At the r²SCAN+rVV10 on rescaled r²SCAN geometries level, one phosphorus atom captured by a single vacancy in Ta (tantalum metal) in Im-3m (remark: not checked against measurements) shows a log₁₀(N_vac/N_host) for a trapped P fraction of 0.5 at T = 100 °C of -54.5, a log₁₀(N_vac/N_host) for a trapped P fraction of 0.5 at T = 400 °C of -30.6 and a log₁₀(N_vac/N_host) for a trapped P fraction of 0.5 at T = 800 °C of -19.5.
At the r²SCAN+rVV10 on rescaled r²SCAN geometries level, the bound P–vacancy pair, with the vacancy on the Ti site, in Al1 C1 Ti2 in P6_3/mmc (remark: not checked against measurements; the lone vacancy reconstructs, with one Al atom moved from its own site to a site of Ti) shows a log₁₀(N_vac/N_host) for a trapped P fraction of 0.5 at T = 100 °C of -40.7, a log₁₀(N_vac/N_host) for a trapped P fraction of 0.5 at T = 400 °C of -23.1 and a log₁₀(N_vac/N_host) for a trapped P fraction of 0.5 at T = 800 °C of -14.9.
According to r²SCAN+rVV10 on rescaled r²SCAN geometries, P trapped at a vacancy of Si in RhSi in Pnma (remark: not checked against measurements; the lowest interstitial has a host atom off its site, which may take a high barrier to reach; in the undisturbed crystal it would dissolve less, bind to vacancies more strongly and perhaps move faster) has a log₁₀(N_vac/N_host) for a trapped P fraction of 0.5 at T = 100 °C of -74.8, a log₁₀(N_vac/N_host) for a trapped P fraction of 0.5 at T = 400 °C of -41.4 and a log₁₀(N_vac/N_host) for a trapped P fraction of 0.5 at T = 800 °C of -25.9.
According to r²SCAN+rVV10 on rescaled r²SCAN geometries, the bound P–vacancy pair, with the vacancy on the Si site, in NiSi (nickel monosilicide) in Pnma (remark: not checked against measurements; the lowest interstitial has a host atom off its site, which may take a high barrier to reach; in the undisturbed crystal it would dissolve less, bind to vacancies much more strongly and perhaps move faster) has a log₁₀(N_vac/N_host) for a trapped P fraction of 0.5 at T = 100 °C of -59.9, a log₁₀(N_vac/N_host) for a trapped P fraction of 0.5 at T = 400 °C of -33.2 and a log₁₀(N_vac/N_host) for a trapped P fraction of 0.5 at T = 800 °C of -20.8.
According to PBEsol on rescaled r²SCAN geometries, the bound P–vacancy pair, with the vacancy on the Ir site, in IrSi (iridium monosilicide) in Pnma (remark: not checked against measurements; the lowest interstitial has a host atom off its site, which may take a high barrier to reach; in the undisturbed crystal it would dissolve less, bind to vacancies more strongly and perhaps move faster) has a log₁₀(N_vac/N_host) for a trapped P fraction of 0.5 at T = 100 °C of -26.1, a log₁₀(N_vac/N_host) for a trapped P fraction of 0.5 at T = 400 °C of -14.4 and a log₁₀(N_vac/N_host) for a trapped P fraction of 0.5 at T = 800 °C of -8.9.
According to r2SCAN, P trapped at a vacancy of Nb in NbAl3 in I4/mmm (remark: not checked against measurements) has a log₁₀(N_vac/N_host) for a trapped P fraction of 0.5 at T = 100 °C of -50.7, a log₁₀(N_vac/N_host) for a trapped P fraction of 0.5 at T = 400 °C of -28.2 and a log₁₀(N_vac/N_host) for a trapped P fraction of 0.5 at T = 800 °C of -17.8.